Within ωB97M-V/SMD//B3LYP-D4 with 12 explicit outer waters, the aqueous [Zr(H₃SiO₄)₂(H₂O)₆]²⁺ ion (dodecahedral, singlet, ligand bound by 2 O, protonated at O ×6; ligand, in any protonation state: silicate) is found to have a total intrinsic atomic orbital charge on the outer waters of 0.92 e.
[Sn(C₂H₃O₂)₂(H₂O)₂] in water (seesaw, singlet, ligand bound by 2 carboxyl O; ligand, in any protonation state: acetate) was studied in ωB97M-V/SMD//B3LYP-D4 with 12 explicit outer waters, where its total intrinsic atomic orbital charge on the outer waters equals -0.04 e.